First-principles data

the dissociation of an adsorbed C6 chain into CCCCC* and C* on the Ru(0001) surface (chain-C6: a chain of bare carbon atoms) was studied in RPBE//rev-vdW-DF2 (remark: not checked against measurements), where its reaction energy (each species adsorbed separately) equals -0.52 eV.
The reaction Bi (adatom) + P (top layer) → Bi (top layer) + P (adatom) (an adatom's exchange into the top layer) on clean GaP(110) (1.25 nm² cell) was studied in RPBE//r2SCAN+rVV10 (remark: not checked against measurements), where its reaction energy equals 1.10 eV and its reaction energy (to the product, at the best site found) equals 1.05 eV.
The reaction benzaldehyde → C7H6O* (in which its C bonds to the surface's N) on clean TiN(100) (1.16 nm² surface unit cell) was studied in optB88-vdW//r2SCAN+rVV10 (remark: not checked against measurements), where its reaction energy (from the separated reactants to the adsorbed products) equals -1.21 eV.
Within rev-vdW-DF2//r2SCAN+rVV10, the reaction Si(OH)(OtBu)3 → Si(OtBu)3* + OH* (Si(OH)(OtBu)3 = tris(tert-butoxy)(hydroxy)silane) on bare molybdenum(110) (1.12 nm² surface unit cell) (remark: not checked against measurements) is found to have a reaction energy (from the separated reactants to the adsorbed products, with the surface annealed) of -2.38 eV.
The reaction O-H* + MoCl5 → O-MoCl4* + HCl at a full inhibitor layer of acetic acid (bound by AcOH + OH* → C2H3O2* + H2O; 5.6 per nm²), less one molecule per cell, on Cu₂O(100) with bridging OH at an areal density of 5.6/nm², standing in for copper's native oxide (1.43 nm² surface unit cell) was studied in rev-vdW-DF2//r2SCAN+rVV10 (remark: not checked against measurements; the separated products may be too high), where its reaction energy (from the separated reactants to the separated products) equals -0.52 eV.
Within r2SCAN+rVV10//rev-vdW-DF2, the elementary step cyclo[C(O)CHCHCHCHCHCHCH]* + O* -> cyclo[C(O)CCHCHCHCHCHCH]* + OH* on the Cu(111) surface (remark: not checked against measurements) is found to have a reaction energy (each species adsorbed separately) of 0.31 eV.
Within r2SCAN+rVV10, the reaction Si-CH3 + H2 → Si-H + CH4 of one molecule with one Si-CH3 bond in low-k organosilicate glass (SiCOH) with a 2:3 CH3:Si ratio (Si₂₇C₁₈O₄₅H₅₄ supercell) (a single typical 1.83 Å bond between the attacked Si (bound to 3 O, 1 C) and the leaving C (bound to 3 H, 1 Si, angles to the bond 109°, 110°, 113°)) (remark: this method missed its lab check on reaction energies; the glass is a bond-switching model) is found to have a reaction energy (from the free gas and the empty glass, with the by-product removed to the gas, negative if favourable) of -0.02 eV.
The reaction O-H* + SiH3Cl → O-SiH3* + HCl on methylated amorphous SiO2 (a model of SiOCH), with 2.8 Si-CH3 and 1.4 OH per nm² (1.45 nm² cell) was studied in HSE06-D3(BJ)//r2SCAN+rVV10 (remark: not checked against measurements; one patch of a glass that a learned potential made; the slab may have a lower form), where its reaction energy (from the separated reactants to the adsorbed products) equals -0.47 eV, its reaction energy (from the separated reactants to the separated products) equals -0.22 eV and its desorption energy of the gaseous product equals 0.25 eV.
Within optB88-vdW//rev-vdW-DF2, the elementary step *RhCl(CO)₂ + *SiCl₃ → *Rh(CO)₂ + *SiCl₄ on the Si-terminated RhSi(011) surface (MnP structure, b < a < c) (remark: this method puts whole depositions too far uphill) is found to have a reaction energy (each species adsorbed separately) of 0.62 eV.
Within rev-vdW-DF2, bond scission in adsorbed CH₂CHCCH yielding CHCHCCH* + H* on the Ni/Si termination of NiSi(010) (Miller indices for b < a < c) (remark: not checked against measurements) is found to have a reaction energy (each species adsorbed separately) of 0.12 eV.
the surface reaction CH₂F₂_ads → CHF₂_ads + H_ads on single-crystal Ir(211) was studied in optB88-vdW//rev-vdW-DF2 (remark: not checked against measurements), where its reaction energy (each species adsorbed separately) equals -0.77 eV.
Within r2SCAN+rVV10, the etch step Cl(g) → Cl (on its neighbour Si), with the surface's Ge-Si (the named bond) parted (the first reaction of Cl• near the Ge-Si dimer bond of (*Si)2(*SiCl)GeCl; Ge in place of the reacting Si atom) on Si(100)-(2×1), with one Cl on each dimer atom (1.18 nm² cell) (remark: not checked against measurements; the path was followed in a higher electronic state; without the halogen atom's spin-orbit coupling) is found to have a reaction energy (from the separated reactants to the product) of -1.71 eV.
The reaction O-H* + Ru(tmm)(CO)3 → O-Ru(CO)3(tmm·H)* (Ru(tmm)(CO)3 = tricarbonyl(trimethylenemethane)ruthenium) at a full inhibitor layer of acetylacetone (enol) (bound by Hacac + OH* → C5H7O2* + H2O; 2.0 per nm²) on amorphous TiO2 with 4.1 OH per nm² (1.46 nm² cell) was studied in optB88-vdW//r2SCAN+rVV10 (remark: not checked against measurements; one patch of a glass that a learned potential made), where its reaction energy (from the separated reactants to the adsorbed products) equals -0.53 eV.
Al(CH₃CH(CH₂)CH₃)(acac)* dissociation into Al(acac)* and CH₃CH(CH₂)CH₃* on Al/Ni-terminated NiAl(110) (acac: acetylacetonate) was studied in rev-vdW-DF2 (remark: this method puts whole depositions too far uphill), where its reaction energy (each species adsorbed separately) equals 0.68 eV.
Within r2SCAN+rVV10//rev-vdW-DF2, the surface reaction CH₃C(O)₂CHC(CH₂)O_ads → CH₃C(O)₂CC(CH₂)O_ads + H_ads on single-crystal Rh(211) (remark: not checked against measurements; the slab's lower magnetic state isn't used) is found to have a reaction energy (each species adsorbed separately) of 0.04 eV.
Within r2SCAN+rVV10//rev-vdW-DF2, the surface reaction Al(N(CH₃)₂)I2(ads) → Al(N(CH₃)₂)I(ads) + I(ads) on Al₃Sc(111) with Al/Sc termination (remark: this method puts whole depositions too far uphill) is found to have a reaction energy (each species adsorbed separately) of -0.19 eV.
Within r2SCAN on r2SCAN+rVV10 geometries, the reaction Si-O + HCl → Si-Cl + H-O of one molecule with one Si-O bond in amorphous silicon oxycarbide with 9% C and no H (modelled as Si42C10O64) (lowest found in a search over such bonds) (remark: the same calculation in r2SCAN+rVV10 missed its lab check on reaction energies; the glass is a bond-switching model) is found to have a reaction energy (from the free gas and the empty glass, negative if favourable) of -0.79 eV.
Within rev-vdW-DF2, Al(N(CH₃)₂)Cl₂(ad) dissociation to Al(N(CH₃)₂)Cl(ad) + Cl(ad) over Al₃Ti(110) (Al termination) (remark: this method puts whole depositions too far uphill) is found to have a reaction energy (each species adsorbed separately) of 0.23 eV.
The reaction [C2H5O]* + Mo(NtBu)2(NMe2)2 → NMe2* + [C2H5O]Mo(NtBu)2(NMe2) (Mo(NtBu)2(NMe2)2 = bis(tert-butylimido)bis(dimethylamido)molybdenum) at a full inhibitor layer of ethanol (bound by EtOH → C2H5O* + ½ H2; 6.7 per nm²) on bare W(110) (1.48 nm² cell) was studied in r2SCAN+rVV10 (remark: not checked against measurements), where its reaction energy (from the separated reactants to the adsorbed products) equals 0.21 eV.
Within PBE0-D3(BJ) on r2SCAN+rVV10 geometries, the reaction Si-C + H2 → Si-H + H-C of one molecule with one Si-C bond in amorphous SiOCN with 11% H (modelled as Si40O40N18C10H14) (at one 1.99 Å bond picked for a low transition state, with the attacked Si bonded to 2 O, 1 N and 1 C, and the leaving C to 4 Si at angles of 101°, 109° and 119° to the bond) (remark: the same calculation in r2SCAN+rVV10 missed its lab check on reaction energies; the glass is a bond-switching model) is found to have a reaction energy (from the free gas and the empty glass, negative if favourable) of -0.33 eV.
the reaction Al(N(CH3)2)2(Cp)* → Al(N(CH3)2)2* + (Cp)* on Al-terminated RuAl(100) was studied in r2SCAN+rVV10//rev-vdW-DF2 (remark: this method puts whole depositions too far uphill), where its reaction energy (each species adsorbed separately) equals 0.22 eV.
Within optB88-vdW//rev-vdW-DF2, MoCl₄* → MoCl₃* + Cl* on the Mo/N-terminated β-Mo₂N(001) surface (remark: this method puts whole depositions too far uphill) is found to have a reaction energy (each species adsorbed separately) of 0.29 eV.
Within rev-vdW-DF2//r2SCAN+rVV10, the reaction Cl* + H* → HCl(g) (recombinative desorption) at the two atoms of one dimer (Si-Cl and Ge-H) on otherwise Cl-terminated Si(001)-(2×1) (surface cell area 2.36 nm²) (remark: not checked against measurements) is found to have a reaction energy (to the separated products) of 2.31 eV, a reaction energy (to the adsorbed products, before desorption) of 1.69 eV and a desorption energy of the gaseous product of 0.62 eV.
the reaction Al(CH3CH(CH2)CH3)3Cl* + Ti(CH3)Cl2* → Al(CH3CH(CH2)CH3)2Cl* + Ti(CH3CH(CH2)CH3)(CH3)Cl2* on Al-terminated γ-TiAl(110) was studied in RPBE//rev-vdW-DF2 (remark: this method puts whole depositions too far uphill; may include the slab's own magnetism), where its reaction energy (each species adsorbed separately) equals -0.19 eV.